First-principles data

| formula | case | method | remark | result |
|---|---|---|---|---|
| amorphous Nb2O5 network | reaction Nb-O + HBr → Nb-Br + H-O of one molecule with one Nb-O bond, mean from a sample of 3 typical bonds | PBE0-D3(BJ) on r²SCAN+rVV10 geometries | the same calculation in r2SCAN+rVV10 missed its lab check on reaction energies; a learned potential made the glass; the search is unsure in glasses with a metal; many such bonds gave no path; at some sites the attacked bond doesn't fully break | energy of reaction from the separated gas molecule and glass, negative when energetically favored 0.10 eV |
| hydroxyl-terminated monoclinic HfO2(-111) with 2.3 terminal and 2.3 bridged OH per nm² | band of the skeletal bend at Si bonded to two C, N and O (2 modes per cell) at the reacting site after the step O-H* + SiMe2(NMe2)2 → O-SiMe2(NMe2)* + HNMe2, slab model with a cell area of 1.3 nm² | rev-vdW-DF2 | not checked against measurements; the product may have lower forms; less sure, as it couples to atoms that were held | IR intensity per cell with the field normal to the surface 1.5 km/mol |
| a-In–Ga–Zn–O with cation ratio In:Ga:Zn = 2:1:3 | Zn atom (bonded to 4 O; 3.56 Å from the defect) at an O vacancy holding one H (charge -1; as H on metal; the missing O was bonded to 2 In and 2 Zn; nearest metals In at 1.4 Å, In at 2.3 Å, Zn at 2.4 Å, Zn at 3.1 Å and Zn at 3.1 Å) | LAK on r²SCAN geometries | such values missed their lab check; a learned potential made the glass; it may ionize in a larger cell; metals trap two of the electrons, and in HSE06 such forms are almost never as stable as charge +1; the sign means little, as η is near 1 | ⁶⁷Zn NQCC (C_Q) 21.4 MHz |
| (101)-oriented alpha-cristobalite SiO2 with 4.9 Q3 Si-OH surface sites per nm² | band of the bend of OH bonded to Si (mixed with the Si-O stretch of OH bonded to Si; motion of the slab's own bonds; one mode per cell) at the reacting site before the step O-H* + RuCp2 → O-Ru(C5H5)* + CpH, slab model with a cell area of 1.6 nm² | rev-vdW-DF2 | not checked against measurements | IR intensity per cell with the field normal to the surface 11 km/mol |